Computed values

| Formula | Symmetry | System | Functional | Remark | Result |
|---|---|---|---|---|---|
| ordered Hf0.5Zr0.5O2 | #7 | La_Hf-Ta_Hf associate, polar orthorhombic phase, Hf and Zr in alternate (001) planes, charge +1, spin 1/2, about C1 symmetry, nucleus: O with 2 Hf at 2.03 to 2.15 Å and 1 Zr at 2.16 Å, 4.55 Å from the atom with the most spin | DFT-HSE06 | a lower, rearranged state exists | Fermi contact hyperfine coupling a_iso of ¹⁷O -3.56 MHz; anisotropic part b of the ¹⁷O hyperfine interaction (A∥ = a_iso + 2b) -3.92 MHz; ¹⁷O quadrupolar coupling constant CQ 1.49 MHz; electric field gradient asymmetry parameter 0.49; Voronoi atomic spin population ρ 0.022 electrons; s contribution to the site's PAW-sphere spin magnetisation 0.001 electrons |
| initially clean Al(110) with 6.7 Br atoms added per nm² | - | recoil ejection of AlBr from the surface, AlBr incl. shared ligands, outward surface-normal kick, 7 Al-Al, 1 Al-Br, 1 Br-Al surface bonds, Al 2.24 Å below the top atom, 0.90 nm² cell, 0 K | DFT-r2SCAN | - | average Bader charge on the bonded Al neighbours prior to recoil 0.14 e; average Bader charge on the bonded Br neighbours prior to recoil -0.79 e |
| elemental silicon-I | - | N_i defect, in the q = +1 charge state | r2SCAN + T-matrix | not checked against measurements; rough, as an atom is too loosely held to be harmonic | lowest resonant phonon-scattering frequency, sharp or broad, from the scattering phase shifts 2.2 THz |
| amorphous In-Ga-Zn oxide (In:Ga:Zn = 2:1:1) | - | O atom (of those within 4 Å) whose 1s level changes most at interstitial H (charge -1) | r2SCAN ΔSCF | not checked against measurements; a learned potential made the glass; some sites aren't minima in HSE06; some sites include a lasting rearrangement of the glass; most sites probably have a lower form | O 1s binding energy shift scatter (1σ, 32 sites) 0.39 eV |